At the r2SCAN+rVV10 on rescaled rev-vdW-DF2 geometries level, the Ru_Ni defect 1.7 Å beneath the Ni/Si-terminated (111) surface of NiSi (axes b < a < c) (remark: the same calculation in rev-vdW-DF2 missed its lab check on pure metals) shows a substitution energy (Ru taken from solid Ru, Ni returned to ferromagnetic solid Ni) of -0.21 eV and a segregation energy (from the like site 4.0 Å deep, negative if this site is favored) of -0.26 eV.
At the rev-vdW-DF2 level, Al in place of one Rh atom in the top plane of the Rh(100) surface (remark: this method missed its lab check on pure metals) shows a substitution energy (Al taken from solid Al, Rh returned to solid Rh) of -2.01 eV and a segregation energy (from the like site 3.7 Å deep, negative if this site is favored) of -0.36 eV.
At the RPBE on rescaled rev-vdW-DF2 geometries level, Rh in place of one Si atom 2.5 Å below the Si-terminated tetragonal MoSi2(112) surface (remark: the same calculation in rev-vdW-DF2 missed its lab check on pure metals) shows a substitution energy (Rh taken from solid Rh, Si returned to solid Si) of 1.51 eV and a segregation energy (from the like site 4.4 Å deep, negative if this site is favored) of -0.78 eV.
At the BEEF-vdW on rescaled rev-vdW-DF2 geometries level, Sc substituting for one Si atom at a depth of 3.1 Å in Si-terminated C54 TiSi2(111) (axes a < b < c) (remark: the same calculation in rev-vdW-DF2 missed its lab check on pure metals; the clean surface is partly reconstructed) shows a substitution energy (Sc taken from solid Sc, Si returned to solid Si) of 0.64 eV and a segregation energy (from the like site 4.4 Å deep, negative if this site is favored) of -0.36 eV.
At the rev-vdW-DF2 level, Pt in place of one Mo atom in the top plane of the stepped Mo(321) surface (remark: this method missed its lab check on pure metals) shows a substitution energy (Pt taken from solid Pt, Mo returned to solid Mo) of -1.15 eV and a segregation energy (from the like site 4.0 Å deep, negative if this site is favored) of -1.43 eV.